a-Si3N4 with an areal density of 4.3 per nm² for NH2 and 4.3 per nm² for NH, MoO2Cl2 adsorbed on a full inhibitor layer of acetylacetone (enol) (bound by Hacac + NH2* → C5H7O2* + NH3; 3.4 per nm²), less one molecule per cell,, 10 Pa gas pressure, 1.16 nm² cell; transition-state theory on r2SCAN+rVV10 (remark: not checked against measurements; one patch of a glass that a learned potential made; the slab has a lower form; with estimated vibrations); log10 θeq of the intact molecule at 400 °C, neglecting reactions: -6.7
Si(100)-2×1 with the dangling bond of every dimer atom saturated by one Cl, etch step (*Si)2(*SiCl)SiCl + H2O(g) + H2O(g) → (*Si)2(*SiCl)Si(OH) + HCl(g) + H2O(g) (H2O replacing Cl, with a second H2O as the proton's relay), 1.18 nm² slab model; rev-vdW-DF2//r2SCAN+rVV10 (remark: not checked against measurements); simultaneous adsorption energy of both reactant molecules (below zero when bound): -0.52 eV; ΣE(isolated products) − ΣE(isolated reactants): 0.15 eV; ΔE (separated reactants → adsorbed products): -0.62 eV; energy to remove the two co-adsorbed product molecules to the gas phase: 0.77 eV
methylated a-SiO2 representing SiOCH, with surface densities of 2.8 nm⁻² for Si-CH3 and 1.4 nm⁻² for OH, H2 adsorbed on a full inhibitor layer of butyl(dimethylamino)dimethylsilane (bound by SiMe2(nBu)(NMe2) + H* → SiC6H15* + C2H7N; 0.7 per nm²), slab cell with a surface area of 1.45 nm²; transition-state theory on ωB97M-V//r2SCAN+rVV10 (remark: r2SCAN+rVV10 missed its lab check on layers' densities and losses; one patch of a glass that a learned potential made; the slab may have a lower form); 150 °C rate constant for desorption as the intact molecule, as log10(k/s⁻¹): 11.2; 250 °C rate constant for desorption as the intact molecule, as log10(k/s⁻¹): 11.1; 350 °C rate constant for desorption as the intact molecule, as log10(k/s⁻¹): 11.0; 450 °C rate constant for desorption as the intact molecule, as log10(k/s⁻¹): 11.0
appearance of I⁺ from gaseous SnI3 under electron impact (co-products: SnI2 + 2 e⁻); r2SCAN-D4//ωB97X-D3(BJ) (remark: not checked against measurements); thermodynamic threshold energy at 0 K: 11.56 eV
pristine Cu(111), reaction MoO2Cl2 → MoO2Cl* + Cl* at a full inhibitor layer of acetylacetone (enol) (bound by Hacac → C5H7O2* + ½ H2; 2.7 per nm²), less one molecule per cell,, 10 Pa gas pressure, 1.48 nm² cell; transition-state theory on r2SCAN+rVV10 (remark: not checked against measurements; from a constrained structure, not a true saddle; the inhibitors move aside, over an unknown barrier; the product can fall back, so it assumes a further step that takes 1 s; with estimated vibrations); log10(r_net / s⁻¹) per site at 250 °C, competing reactions neglected: 3.6; log10(r_net / s⁻¹) per site at 400 °C, competing reactions neglected: 3.0; log10(r_net / s⁻¹) per site at 550 °C, competing reactions neglected: 0.9
Li+Nb co-substituted rocksalt GaN (cation-site fractions: 12.5% Li, 12.5% Nb), zero stress, one Ga36Li6Nb6N48 special quasirandom structure (SQS); HSE06 on r2SCAN+rVV10 geometries (remark: not checked against measurements); ΔEv relative to wurtzite (anion alignment): -0.94 eV; conduction band minimum relative to that of the wurtzite phase, anion-aligned: 0.36 eV
RhAl(110) slab with Al/Rh termination carrying adsorbed Al(acac)I2, acac: acetylacetonate; detailed balance with unit sticking on r2SCAN+rVV10//rev-vdW-DF2 (remark: the same calculation in rev-vdW-DF2 missed its lab check on binding energies; an adsorbate has partly split; some starts fell apart, so it may be short-lived); lg(k_des/s⁻¹) at T = 200 °C: -18.1; lg(k_des/s⁻¹) at T = 300 °C: -11.8; lg(k_des/s⁻¹) at T = 400 °C: -7.5
zinc-blende-type AlN alloyed with Ga at a cation fraction of 83.3%, zero stress, one Ga40Al8N48 special quasirandom structure (SQS); r²SCAN; a-axis lattice constant: 4.477 Å
NaCl-type Al0.75Sc0.25N with B substituting 2.08% of the cations, zero stress, one Al35Sc12BN48 special quasirandom structure (SQS); GGA-PBEsol (remark: not checked against measurements); a-axis lattice constant: 4.174 Å
non-crystalline HfO2 with 6.7 surface OH groups per square nanometer, reaction O-H* + HfCp(NMe2)3 → O-Hf(C5H5)(NMe2)2* + HNMe2 (HfCp(NMe2)3 = (cyclopentadienyl)tris(dimethylamido)hafnium) at a full inhibitor layer of hexanethiol (bound by HexSH + OH* → C6H13S* + H2O; 4.2 per nm²), 10 Pa gas pressure, 1.19 nm² cell; transition-state theory on ωB97M-V//r2SCAN+rVV10 (remark: not checked against measurements; from a constrained structure, not a true saddle; one patch of a glass that a learned potential made; with estimated vibrations); log10[k(250 °C)/s⁻¹] for the adsorbed precursor state reacting: -38.6
gaseous BCl2(OiPr), name: dichloro(isopropoxy)borane; B2GP-PLYP-D3(BJ)//ωB97X-D3(BJ) (remark: not checked against measurements; the ion is at best metastable); vertical photodetachment energy of the anion: 1.20 eV
α-Al2O3 (R-3c), Ge on Al's site next to a vacancy of O, charge -2, spin 1/2, about C1 symmetry, nucleus: O with 4 Al at 1.84 to 2.19 Å, 3.3 Å from the atom with the most spin; r2SCAN on HSE06 geometries (remark: in a test radical the isotropic part was over 25% off the all-electron value); ¹⁷O A_iso: -46.1 MHz; oxygen-17 anisotropic hyperfine constant b, defined by A∥ = a + 2b: -4.72 MHz
dissociative attachment process e + SiH2FCl → Cl + SiH2F⁻ in the gas phase; ωB97M-V//ωB97X-D3(BJ) (remark: not checked against measurements); thermodynamic threshold energy at 0 K: 3.41 eV
B-diniobium pentoxide, Ru at the Nb position; DD-RSH-CAM (remark: a charge may not be stable); most positive stable charge state: 3 e
a 5-layer stack of MoS2 in AbA BcB CbC BaB AcA stacking, sites lettered from the bottom, anions in capitals; r2SCAN+rVV10 (remark: not checked against measurements); CBM energy at the K point referenced to the top-surface vacuum level: -4.551 eV; contribution of layer 1 from the bottom to the conduction band minimum: 100 %; contribution of layer 2 from the bottom to the conduction band minimum: 0.00 %; contribution of layer 3 from the bottom to the conduction band minimum: 0.00 %; contribution of layer 4 from the bottom to the conduction band minimum: 0.00 %; contribution of layer 5 from the bottom to the conduction band minimum: 0.00 %
ZnInGaO4 (IGZO) (R3m), P at the Ga position; r2SCAN with HSE06 band edges (remark: a further charge may be stable); most positive stable charge state: 2 e; q_min (lowest stable charge state): 0.00 e